DFT results

| Crystal | Space group | Case | Method | Remark | ΔE_sub [eV] |
|---|---|---|---|---|---|
| θ-aluminium oxide | - | hydrogen atom occupying an oxygen lattice site (H_O) (site 2 of 3), sublattice concentration 1/36 | DFT-LDA | doubtful: it includes the strain energy of another functional's geometry | 8.49 |
| AgAuGa2Se4 | I-4 | Cd substituting for Ag, 1 in 5 | PBEsol+D3(BJ) | doubtful: it includes the strain energy of another functional's geometry | 0.02 |
| Mg₂Pd₃Sn₃ | P6₃/mcm | cadmium atom occupying a magnesium lattice site (Cd_Mg), sublattice concentration 1/8 | PET-MAD-S 1.6 (machine-learned potential) | - | 0.59 |
| Te (tellurium) | Pm-3m | substitutional antimony (Sb_Te), sublattice concentration 1/64 | SOGGA | doubtful | -0.12 |
| O₇SrV₃ | Pmmn | chlorine atom occupying an oxygen lattice site (Cl_O) (2-fold site), sublattice concentration 1/28 | hybrid DFT (HSE06) | - | 2.01 |
| La₂O₅Pd₂ | P4₂/m | gold atom occupying a palladium lattice site (Au_Pd), sublattice concentration 1/8 | DFT-LDA | doubtful: it includes the strain energy of another functional's geometry | 1.68 |
| Ca₂Cu₂Sr | P4/mbm | sodium atom occupying a strontium lattice site (Na_Sr), sublattice concentration 1/6 | PET-OMat-S (machine-learned potential) | - | 0.10 |
| Ag₂CO₃ (disilver carbonate) | P2₁/m | tellurium atom occupying a silver lattice site (Te_Ag), sublattice concentration 1/12 | optB88-vdW | doubtful: it includes the strain energy of another functional's geometry | 0.51 |
| Cu₂ZnZr₂ | P4/mbm | indium atom occupying a zinc lattice site (In_Zn), sublattice concentration 1/6 | r2SCAN+SOC | doubtful: it includes the strain energy of another functional's geometry | -0.70 |
| Al₄Ga₃N₇ | C2/m | mercury atom occupying an aluminum lattice site (Hg_Al) (site 2 of 2), sublattice concentration 1/16 | DFT (PBEsol) | - | 7.97 |
| Cu₃PSe₄ (copper selenophosphate) | I-42m | germanium atom occupying a phosphorus lattice site (Ge_P), sublattice concentration 1/4 | DFT (r2SCAN) | - | -0.86 |
| AsS₂Sb₂ | C2/m | calcium atom occupying an antimony lattice site (Ca_Sb) (3-fold site), sublattice concentration 1/12 | DFT-LDA | doubtful: it includes the strain energy of another functional's geometry | -2.43 |
| MgCd2Zn3Se6 | Cm | Sb substituting for Cd (site 2 of 2), 1 in 6 | DFT (r2SCAN) | doubtful | 2.95 |
| Cd₂HgMgS₄ | I-42m | phosphorus atom occupying a sulfur lattice site (P_S), sublattice concentration 1/16 | DFT (PBEsol) | - | 2.34 |
| Y2BiO2 | I4/mmm | Zr substituting for Y, 1 in 10 | hybrid DFT (HSE06) | doubtful: it includes the strain energy of another functional's geometry | 1.09 |
| H6AsNO4 | I-42d | S substituting for N, 1 in 4 | DFT (PBEsol) | doubtful: the cell's symmetry or starting geometry may have kept it from a lower structure | 3.82 |
| 211 MAX phase chromium aluminium carbide | - | silicon atom occupying a chromium lattice site (Si_Cr), sublattice concentration 1/16 | TM | doubtful: it includes the strain energy of another functional's geometry | 1.57 |
| SeSi₂TeZr₂ | P4mm | indium atom occupying a silicon lattice site (In_Si), sublattice concentration 1/8 | TM | doubtful: it includes the strain energy of another functional's geometry | 1.56 |
| h-Al₂Ti | - | silver atom occupying an aluminum lattice site (Ag_Al) (site 1 of 3), sublattice concentration 1/24 | hybrid DFT (HSE06) | - | 0.70 |
| P₂SbSe₃Y₆ | P-1 | chlorine atom occupying a phosphorus lattice site (Cl_P), sublattice concentration 1/6 | hybrid DFT (HSE06) | - | 1.38 |
| tetragonal barium yttrium tantalate | - | hafnium atom occupying an yttrium lattice site (Hf_Y), sublattice concentration 1/4 | r2SCAN+D3(BJ) | - | 1.23 |
| AsGaInP | Pmm2 | nitrogen atom occupying a phosphorus lattice site (N_P) (next to 2 Ga and 2 In), sublattice concentration 1/8 | rMS-RPBEl | doubtful: it includes the strain energy of another functional's geometry | 1.67 |
| AsBa₂Pt₈ | Cm | strontium atom occupying a barium lattice site (Sr_Ba), sublattice concentration 1/6 | PET-MAD-S 1.6 (machine-learned potential) | - | -0.21 |
| MgHgS2 | P1 | Zn substituting for Mg (site 1 of 2), 1 in 8 | DFT (r2SCAN) | - | 1.39 |
| Pd₆SbSc | P4/mmm | gallium atom occupying an antimony lattice site (Ga_Sb), sublattice concentration 1/4 | PET-OMAD-S (machine-learned potential) | - | -0.32 |
| Bi₂FeO₆ | P4₂/mnm | silicon atom occupying a bismuth lattice site (Si_Bi), sublattice concentration 1/8 | AM05 | doubtful: it includes the strain energy of another functional's geometry | -4.88 |
| SnGe2As4 | P-42m | Ga substituting for Ge, 1 in 8 | hybrid DFT (HSE06) | doubtful: it includes the strain energy of another functional's geometry | 0.07 |
| Mo₃RbS₃ | P6₃/m | cesium atom occupying a rubidium lattice site (Cs_Rb), sublattice concentration 1/4 | DFT (PBEsol) | - | -0.13 |
| B11 AgTi | P4/nmm | cadmium atom occupying a titanium lattice site (Cd_Ti), sublattice concentration 1/16 | r2SCAN+SOC | doubtful: it includes the strain energy of another functional's geometry | 0.79 |
| Hg₄S₃Se | P3m1 | chlorine atom occupying a selenium lattice site (Cl_Se) (site 2 of 2), sublattice concentration 1/6 | SevenNet-0 (machine-learned potential) | - | -0.87 |
| S₂Se₄Sn₂Ti | Cm | iodine atom occupying a selenium lattice site (I_Se) (site 1 of 4), sublattice concentration 1/12 | HSE06+D3(BJ) | doubtful: it includes the strain energy of another functional's geometry | -0.25 |
| MgPdPt₆ | Fm-3m | aluminum atom occupying a magnesium lattice site (Al_Mg), sublattice concentration 1/4 | vdW-DF3-opt1 | doubtful: it includes the strain energy of another functional's geometry | -0.07 |